At the RPBE level, Al lattice diffusion in bcc Mo (remark: the same calculation in r2SCAN missed its lab check) shows an activation energy including any defect formation of 3.99 eV.
At the DFT-PBEsol level, Cl diffusion along the Σ3(112)[1-10] symmetric tilt GB in fcc Cu (remark: the same calculation in r2SCAN missed its lab check) shows an activation energy including any defect formation (along [11-1]) of 1.37 eV.
At the DFT-PBEsol level, Ir diffusion along the (11-21)[1-100] symmetric tilt grain boundary in hcp Ru (remark: the same calculation in r2SCAN missed its lab check) shows an activation energy including any defect formation (along [1-100]) of 3.58 eV, an activation energy including any defect formation (along [11-2-6]) of 3.59 eV, an activation energy in the easiest direction minus the bulk's of -2.12 eV and an activation energy in the easiest direction minus the bulk's, plus the segregation energy of -2.12 eV.